Calculated properties

PET-MAD-S 1.6 (machine-learned potential) gives Pb3CdSe2Te2 (space group R3m) a bulk modulus B_0 of 43 GPa.

DFT-r2SCAN predicts that Zr3C (space group P6_322) has a bulk modulus B_0 of 128 GPa.

DFT-r2SCAN predicts that Ru4MoHf5 (space group P4/mmm) has a bulk modulus B_0 of 199 GPa.

DFT-PBEsol gives ZnSiSbP (space group I2_12_12_1) (on the lattice of ZnSiSbAs) a bulk modulus B_0 of 51 GPa.

DFT (LDA) gives Cu4IrTa (space group F-43m) a bulk modulus B_0 of 265 GPa.

DFT-r2SCAN gives Co2Al3 (space group P-3m1) a bulk modulus B_0 of 153 GPa.

MACE-MPA-0 (machine-learned potential) gives NbVPt6 (space group P4/mmm) a bulk modulus B_0 of 253 GPa.

PET-OMat-S (machine-learned potential) gives TlLi2AsS4 (space group I-42m) a bulk modulus B_0 of 27 GPa.

MACE-MPA-0 (machine-learned potential) predicts that SnGe9 (space group I-4m2) has a bulk modulus B_0 of 67 GPa.

vdW-DF3-opt1 gives InK2H5 (space group P4/mmm) a bulk modulus B_0 of 19 GPa.

DFT-r2SCAN predicts that BaRh3Ni2 (space group P6/mmm) has a bulk modulus B_0 of 144 GPa.

DFT-r2SCAN gives Sc2SbTe (space group Pmmn) a bulk modulus B_0 of 68 GPa.